hcp titanium, point defect In_Ti | RPBE (remark: the same calculation in PBEsol missed its lab check) | relaxation volume 4.2 Å³ | slope of the formation energy with tensile biaxial strain in the (001) plane -4 meV/% | slope of the formation energy with tensile strain under uniaxial stress along [100] -1 meV/%